Calculated properties

tetragonal Nb8Rh (I4/mmm) by MACE-MPA-0 (machine-learned potential) (remark: without LO-TO splitting) -> top zone-centre optical mode 221 cm^-1
perovskite MgGeO3 by SG4 -> bulk modulus B_0 201 GPa; vs expt.: bulk modulus 229 GPa (perovskite)